Q: What does hybrid DFT (HSE06) give for Al on Mo's site in 2H-MoSe2 (P63/mmc) (remark: not checked against measurements)?
A: The zero-phonon energy for electron capture at a centre of charge 0 is 0.89 eV, the Franck-Condon shift d$_{FC}$ for capture of an electron by a center of charge 0 is 0.03 eV, the peak photon energy emitted if electron capture by the 0 charge state is radiative is 0.87 eV and the emission linewidth at 300 K for electron capture by the 0 charge state is 0.09 eV.

Task: estimate the LAK on r²SCAN geometries result for an In atom (bonded to 6 O; 3.23 Å from the defect) at interstitial H (charge -1; as H on metal; nearest metals In at 1.9 Å, In at 1.9 Å, Ga at 2.5 Å, Ga at 2.6 Å and In at 3.2 Å) in In-Ga-O in the amorphous phase (In:Ga at. ratio 2:1) (remark: such values missed their lab check, which had only other elements; a learned potential made the glass; usually not the lowest form at this charge; includes a lasting rearrangement of the glass).
Answer: QCC C_Q for In-115 -158 MHz

Q: What does HISS give for Cl_O in amorphous In-Zn oxide (In:Zn = 1:2) (O site, d(O–Zn) = 1.95, 2.03 Å and d(O–In) = 2.12, 2.51 Å in the pristine structure) (remark: a learned potential made the glass; not checked against measurements; one site in one model; includes a lasting rearrangement of the glass)?
A: The E$_{CBM}$ - E(1−/1+) is -0.64 eV.

Task: estimate the DFT (r2SCAN) result for an O atom (bonded to 3 Ga; 3.03 Å from the defect) at interstitial H (charge -1; as H on metal; nearest metals Ga at 1.6 Å, Zn at 1.7 Å, In at 2.9 Å, Zn at 3.0 Å and Zn at 3.5 Å) in amorphous form of InGaZnO$_4$ (remark: not checked against measurements; a learned potential made the glass; usually not the lowest form at this charge; includes a lasting rearrangement of the glass; without the cell's charged background, about 0.2 eV higher per unit of positive charge; with the core hole its sign may differ).
Answer: initial-state chemical shift of the O 1s binding energy from its mean in the defect-free film 0.22 eV and ΔE$_B$(O 1s, initial state) with respect to the same site in the defect-free cell 0.17 eV

Task: estimate the r²SCAN+rVV10 result for the surface obtained by adsorbing 10.1 HCl per nm² on the bare (111) face of bixbyite-structured In$_2$O$_3$ (1.78 nm^2 surface supercell) (remark: a rebuilt layer, which a real surface needn't reach).
Answer: ⟨q$_{Bader}$⟩ before modification, lifted surface O bonded to 2 added H -1.27 e, final mean Bader charge on lifted surface O with 2 bonds to added H -1.22 e, mean interatomic distance r(O–In) in the unmodified structure for back bonds that remain intact when surface O binds 2 added H and is lifted 2.117 Å and mean intact O–In back-bond length after modification for a raised surface O atom bound to 2 added H 2.260 Å

Q: What does transition-state theory on ωB97M-V//r²SCAN+rVV10 give for MoO2Cl2 adsorbed on a full inhibitor layer of methanesulfonic acid (bound by MeSO3H + NH2* → CH3SO3* + NH3; 3.4 per nm²) on a-Si$_3$N$_4$ with 4.3 NH$_2$/nm² and 4.3 NH/nm² (1.16 nm² supercell, gas pressure 10 Pa) (remark: not checked against measurements; one patch of a glass that a learned potential made; the slab has a lower form; with estimated vibrations)?
A: The common logarithm of the fraction of sites occupied by the intact molecule at equilibrium at 400 °C, disregarding reactions is -7.2.

Task: estimate the hybrid DFT (HSE06) result for Cu migration by the interstitial mechanism in HfO2 (Pca21) (path: the lowest for long-range travel along one line, charge +1) (remark: not checked against measurements).
Answer: lowest principal value of the migration dipole tensor, P$_{saddle}$ − ⟨P$_{ground}$⟩ with the ground state averaged over its orientations (positive when it dilates the lattice) -4.3 eV, ΔP$_2$ (ΔP$_1$ ≤ ΔP$_2$ ≤ ΔP$_3$), principal values of the saddle-point elastic dipole minus the orientation-averaged ground-state dipole, positive = expansive 1.7 eV and largest principal value of the saddle-point elastic dipole tensor relative to the orientationally averaged ground-state dipole tensor (positive for lattice expansion) 15.8 eV

Q: What does rev-vdW-DF2 give for the (001) surface of Ni2Si (Pnma) (outer planes as cut: Si/Ni/Ni/Si at depths of 0.0/0.6/1.3/1.9 Å, axes: 5.0 × 3.7 × 7.0 Å) (remark: not checked against measurements)?
A: The work function Φ is 5.1 eV.
Measurements on Ni2Si (Pnma) find a work function of 4.79 eV (polycrystal).

Q: What does PBEsol on HSE06 geometries give for the complex formed by a Si vacancy defect and the H interstitial in quartz (silica) (P3$_2$21) (charge +1, spin 1, about C1 symmetry, nucleus: O with 1 O at 1.21 Å, part of the defect, 1.21 Å from the atom with the most spin)?
A: The isotropic hyperfine parameter a for ¹⁷O is -10.8 MHz, the electron–nuclear dipolar coupling constant T for ¹⁷O (A∥ = A$_{iso}$ + 2T) is 42.7 MHz, the quadrupolar coupling constant χ of oxygen-17 is -8.50 MHz and the ∫(ρ↑ − ρ↓) dV over the atom's Voronoi cell is 0.954 electrons.

Task: estimate the harmonic transition-state theory on optB88-vdW//rev-vdW-DF2 result for *SiHOCH(CH$_2$N(CH$_3$)$_2$)(CH$_3$) → *SiOCH(CH$_2$N(CH$_3$)$_2$)(CH$_3$) + *H on NiSi(111) (Ni/Si-term.) (remark: the same calculation in rev-vdW-DF2 missed its lab check on barriers; the saddle has no imaginary mode on a rigid slab).
Answer: 300 °C reverse rate constant per site at unit coverages, log10(k/s⁻¹) 2.0

Task: estimate the HSE06 on r²SCAN geometries result for an O atom (bonded to 1 In and 2 Ga; 2.17 Å from the defect) at an O vacancy (charge +2; the missing O was bonded to 4 Ga; nearest metals Ga at 2.2 Å, Ga at 2.2 Å, Ga at 2.5 Å, Ga at 2.7 Å and Ga at 3.5 Å) in In-Ga-O in the amorphous phase (In:Ga at. ratio 1:5) (remark: such values missed their lab check; a learned potential made the glass).
Answer: ¹⁷O quadrupolar coupling constant C_Q 6.68 MHz

Q: What does LAK give for oxygen vacancy in TiN(001)/monoclinic HfO$_2$(010)/TiN(001) capacitor stack with 3.7 nm⁻² of additional oxygen (site in the monoclinic-phase HfO$_2$ film with 4 Hf bonds, 9.6 Å from the electrode's outermost plane at interface 2, 9.4×10¹³ cm⁻²) (remark: one site in one model; includes a wider rearrangement of the stack; not checked against measurements)?
A: The formation energy with the electron reservoir at the electrode Fermi level and O$_2$ molecules as the atomic reservoir is 6.68 eV, the energy to scavenge this O into the electrode by exchange with an inner N, which moves towards or into the interface (ΔE < 0 favourable) is 7.95 eV, the energy change on transferring O from this site to a pre-existing N vacancy in the gate metal (negative if favorable) is 2.49 eV and the O transfer energy from this site to the nearer interface (negative = favourable) is 4.40 eV.